First-principles data

crystal & symmetry & system & experiment & theory & remark & result \\
\hline
Bi$_{3}$AlSe$_{6}$ & R3m & - & - & PET-OMAD-S+D3(BJ) (machine-learned potential) & - & C$_{44}$ 27.69 GPa; polycrystalline Poisson's ratio ν (Hill average) 0.314 \\
As$_{3}$Cd$_{2}$PPbSi & P1, triclinic & - & - & LDA & doubtful: it includes the strain energy of another functional's geometry & formation energy -0.01 eV per atom \\
Ga3Al3P2Sb4 & P3m1 & +1.5% uniaxial strain along [11-20] & - & HSE & - & atomic volume 26.3 Å3/atom \\
HfMg$_{2}$Ta & P4/mmm, tetragonal & - & - & GGA-PBEsol & - & ρ$_{0λ}$ averaged over transport directions 9.600 10⁻¹⁶ Ω m²; resistivity–mean free path product in the basal plane 8.358 10⁻¹⁶ Ω m²; out-of-plane (c-axis) ρλ product 13.66 10⁻¹⁶ Ω m²; polycrystalline Poisson's ratio ν (Hill average) 0.325 \\
Ge$_{2}$La$_{2}$ScZr & Immm, orthorhombic & at 8 GPa & - & r²SCAN+D3(BJ)-ATM & - & atomic volume 22.9 Å3/atom \\
GeIrTi & P$\bar{6}$m2, hexagonal & - & - & optB88-vdW & - & atomic volume 15.4 Å3/atom \\
MgIr3 & Imm2 & -2.25% biaxial strain in the (001) plane, other dimensions held & - & r²SCAN & - & theoretical band gap 0.00 eV \\
InPtZr & P6$_{3}$/mmc, hexagonal & - & - & GGA-PBEsol & - & lowest zone-center optical phonon frequency (negative if imaginary) 48.02 cm-1 \\
LiY2AuO2Te2 & P-4m2 & +0.8% uniaxial strain along [100] & - & GGA-PBEsol & without LO-TO splitting & highest phonon wavenumber at q = 0 (without LO–TO splitting) 468 cm-1 \\
SrSi2-type barium disilicide & - & +1.5% uniaxial strain along [001], other dimensions held & unstrained BaSi2 (orthorhombic BaSi2 type, Pnma): band gap = 1.3 eV (300 K, indirect) & TASK & - & theoretical band gap 0.43 eV \\
Cd$_{2}$Cl$_{6}$Mn & P$\bar{3}$1m, trigonal & - & - & r²SCAN+rVV10 & - & atomic volume 24.0 Å3/atom \\
W2CoIr3 & R-3m & - & - & SevenNet-0 (machine-learned potential) & not the ground state & C$_{44}$ 33.30 GPa; polycrystalline Poisson's ratio ν (Hill average) 0.408; longitudinal acoustic velocity (polycrystalline average) 4.720 km s⁻¹; polycrystalline transverse sound velocity 1.856 km s⁻¹; Debye temperature (elastic) 254.6 K \\